DFT results

Q: What does RPBE on r²SCAN geometries give for the recoil ejection of F from the surface of slab of Si(100)-(2×1) with each dimer atom capped by one H and HF subsequently added at an areal density of 0.8 nm⁻² (PKA: outermost F with 1 F–Si bond to the surface, direction: outward normal, cell: 1.18 nm², temperature: 0 K) (remark: the same calculation in r2SCAN missed its lab check on differences between elements' cohesive energies)?
A: The frozen-atom removal energy (to take neutral F far away with every atom frozen) is 5.72 eV.